Computed values

When a neutral vacancy on the Rh sublattice in ScRhNi₂B (scandium rhodium nickel boride) [P4/mmm, no. 123] (30-atom cell, from the pure elements) is calculated with r2SCAN+rVV10 (remark: doubtful: it includes the strain energy of another functional's geometry), the E_form is 0.06 eV.

We ran DFT (PBEsol) on a neutral Zn vacancy (5-fold site) in Sr3YZn4 [P4/mmm] (32-atom cell, from the pure elements) and found that its E_form is 1.10 eV.

When a neutral Pd antisite on the Ir site in intermetallic IrPd₃ [I4/mmm, no. 139] (32-atom cell, Ir-rich) is calculated with DFT-LDA, the E_form is -0.79 eV.

We ran OFR2 on a neutral vacancy on the Ga sublattice (next to 2 Ga, 6 Zn and 4 Zr) in intermetallic Zr₂Zn₃Ga₃ [Pmmm, no. 47] (32-atom cell, from the pure elements) (remark: doubtful: it includes the strain energy of another functional's geometry) and found that its E_form is 2.02 eV.